Calculated properties

RbNaPuCl6 (P-31c) by r²SCAN+U → average QTAIM atomic volume of Rb 29.7 Å3, average QTAIM atomic volume of Na 9.3 Å3, average QTAIM atomic volume of Pu 18.1 Å3, average QTAIM atomic volume of Cl 36.7 Å3
tetragonal SmCoIn₅ (P4/mmm, No. 123) by r2SCAN → imaginary part of the interband dielectric function at 3 eV 15, imaginary part of the interband dielectric function at 5 eV 7.8
orthorhombic SmNi₄Si (Cmmm, No. 65) by r2SCAN → intraband plasma frequency 4.35 eV, RMS Fermi velocity 4.03 ×10⁵ m/s, bulk resistivity × electron mean free path 11.3 ×10⁻¹⁶ Ω m², lowest free-carrier plasma energy 3.76 eV, maximum plasma frequency 4.94 eV, best-axis ρλ 9.74 ×10⁻¹⁶ Ω m²
orthorhombic Y₂In₃Ge (Pmm2, No. 25) by r2SCAN → imaginary part of the interband dielectric function at 0.5 eV 67, imaginary part of the interband dielectric function at 0.75 eV 34, imaginary part of the interband dielectric function at 1 eV 32, imaginary part of the interband dielectric function at 1.25 eV 32, imaginary part of the interband dielectric function at 1.5 eV 32, imaginary part of the interband dielectric function at 2 eV 23
AgRh5S8 (F-43m) by r2SCAN → imaginary part of the interband dielectric function at 3 eV 13, imaginary part of the interband dielectric function at 5 eV 7.0
monoclinic Sr₂AcPaP₄ (P2/m, No. 10) by r²SCAN+rVV10 → shortest Pa–P bond length 2.76 angstrom, shortest Ac–P bond length 3.04 angstrom, shortest Sr–P bond length 3.04 angstrom
monoclinic CuGe₁₃Si₁₇P (Pm, No. 6) by r2SCAN → occupation n_3d per Cu atom 9.6, mean energy of the filled copper 3d states measured from the Fermi level -3.87 eV, occupation n_4s per Ge atom 1.3, mean energy of the filled germanium 4s states measured from the Fermi level -9.70 eV, occupation n_4p per Ge atom 2.7, mean energy of the filled germanium 4p states measured from the Fermi level -4.10 eV
monoclinic PbMgCd₂F₈ (P2/m, No. 10) by r2SCAN → energy above the convex hull 69 meV atom⁻¹, cohesive energy 3.92 eV atom⁻¹, mass density 5.64 g/cm3, formation energy with SOC -2.745 eV atom⁻¹
LuAgSe2 (P212121) by HSE06 → theoretical E_gap 2.08 eV
orthorhombic Ca₂Pd₃As₅ (Ibam, No. 72) by r2SCAN → unscreened Drude plasma frequency ħω_p 2.79 eV, lowest unscreened intraband plasma energy over electric-field directions 1.96 eV, energy of the lowest plasmon mode 16.24 eV, Q_LSP (−ε′/ε″) at 633 nm 0.15, absorptance averaged over the solar spectrum in the opaque limit 44 %, visible transmittance T_vis at a film thickness of 10 nm 31 %
SrPbU2O8 (R-3m) by r2SCAN → electron effective mass in the ab plane 2.8 m_0
cubic CaCo₄Sn₁₂ (Im-3, No. 204) by r2SCAN → shortest Co–Sn bond length 2.53 angstrom, shortest Ca–Sn bond length 3.42 angstrom